NbS4Sb (P-6m2) by DFT-LDA → formation energy from the elements -0.7 eV/atom
GeSiSn (Imm2), +1% uniaxial strain along [100] by GGA-PBE → volume per atom 27 Å³/atom
AlLa2O6Sc (I4/m), +1.5% biaxial strain in the (100) plane by GGA-PBEsol → lattice parameter c 7.970 Å, mass density 6.132 g/cm3, avg. NN distance rNN 2.045 Å, shortest Sc–neighbor distance in the first coordination shell 2.069 Å, d_max from Sc to its first coordination shell 2.082 Å, strain perpendicular to the (100) plane -1.123 %
ZrTe2 (zirconium(IV) telluride) (P-3m1), +1.5% biaxial strain in the (0001) plane by PBE+D3(BJ) → mean density of states in a window of roughly ±0.2 eV centred on EF 0.321 states/eV per atom, Fermi-surface average of vF 4.926 10⁵ m/s, strain energy per atom 3.297 meV atom⁻¹, average in-plane stress (tensile positive) 1.195 GPa